Computed values

crystal  space group  system  method  result
monoclinic SrCu2S2  C2/m  -  DFT-r2SCAN  formation energy -1.06 eV per atom
tetragonal BaGa2Se4  I422  -  rev-vdW-DF2  net magnetic moment 0.00 μB per atom
orthorhombic SrTa4O11  Cmmm  temperature: 1200  PET-MAD  mean linear thermal expansion from 300 K to 1200 K in dynamics under a universal potential 3.9 10⁻⁶/K; largest less least expansion among the cell's axes, from 300 K to 1200 K, in dynamics under a universal potential 7.5 10⁻⁶/K
rhombohedral BeW2O7  R3  -  DFT-r2SCAN  density 4.83 g/cm³; energy above competing phases 45 meV/atom; cohesive energy 6.36 eV/atom